crystal & space group & system & functional & result \\
\hline
MnPb₃S₄ & P4/nmm & transition: Néel & r2SCAN fit to orders, Monte Carlo & Néel temperature by the fit to orders 384 K \\
MnCrCl4 & Fdd2 & - & r2SCAN & largest atomic moment 4.40 μB; magnetisation 0.09 T; lead of parallel spins over the best other order -23 meV per magnetic atom \\
Rh₂PtO₄ & R3̄m & - & r2SCAN & density 9.35 g/cm³; energy above competing phases 102 meV/atom; cohesive energy 4.71 eV/atom; states at Fermi level 0.57 per eV per atom \\
Rh₂RbAs₂ & I4/mmm & - & r2SCAN+rVV10 & volume 22.1 Å³ per atom \\
V₁₁Na₄O₁₉ & P6̄m2 & - & a learned potential, on a structure that the potential relaxed and DFT didn't & volume by a learned potential, on a structure that it relaxed and DFT didn't 10.82 Å³ per atom; formation energy by a learned potential, on a structure that it relaxed and DFT didn't -2.423 eV per atom; energy above rivals by a learned potential, on a structure that it relaxed and DFT didn't 50 meV per atom \\
NbK₂SbO₆ & Fm3̄m & - & PBE & bulk modulus 160 GPa \\
Hg₃La₆Sb₈ & C2 & - & r2SCAN+rVV10 & net moment 0.00 μB per atom \\
CsGaTe2 & C2 & - & PBE & density 4.57 g/cm³; energy above competing phases 47 meV/atom; cohesive energy 2.75 eV/atom \\